First-principles data

CaRbCl3 (space group Pnma, No. 62); r²SCAN+rVV10; density 2.62 g/cm³; energy relative to competing phases -28 meV per atom; cohesion energy 4.03 eV/atom
Gd2O5 (space group C2/m); r²SCAN+rVV10; net magnetic moment μ 0.00 μB per atom
LaThSiO4N (space group P21/c); DFT-r2SCAN; formation enthalpy -3.15 eV/atom
Sr3CaO8 (001) surface (space group I4/mcm, No. 140); DFT-r2SCAN; specific surface energy 0.37 J/m^2
MoSc22YSe24S24 (space group P1, No. 1); DFT-r2SCAN; modulus of rigidity 30 GPa; Young's modulus (Y) 76 GPa
LaP5 (space group P21/m), (001) surface; DFT-r2SCAN; r2SCAN E_ads(H2, molecular) -0.11 eV
ZrNiTe2 (space group P3m1, No. 156); DFT-r2SCAN; volume 26.9 Å³ per atom
cubic CoO (space group Fm-3m, No. 225); DFT-r2SCAN; formation enthalpy -1.07 eV/atom [measured: formation enthalpy = -56.9 kcal/mol, or -1.23 eV/atom (298 K)]
SrY2Rh9 (space group R-3m), (01-12) surface; DFT-r2SCAN; specific surface energy 1.87 J/m^2
Pt4Si (0001) surface (space group R-3m, No. 166); DFT-r2SCAN; vacuum work function 5.27 eV
CaAs2O4 (space group P4_2/mbc, No. 135); DFT-r2SCAN; computed band-gap energy 2.89 eV
ZnPbF6 (space group R-3, No. 148); DFT-HSE06; computed band-gap energy 4.13 eV